Computed values

Calculations on SrTiAsO in P6$_{3}$mc, #186 with HSE06 hybrid DFT yield a sizes of the largest moments within atomic spheres (Ti) of 0.57 μB.
Calculations on C$_{16}$H$_{13}$BrO in P$\bar{1}$, #2 with r2SCAN+rVV10 yield an energy above hull of 188 meV/atom, a cohesive energy of 5.15 eV/atom and a density of 1.62 g/cm³.